Computed values

DFT (PBEsol) run on TiGe2O6 in C2/c finished: ΔH_f = -2.14 eV/atom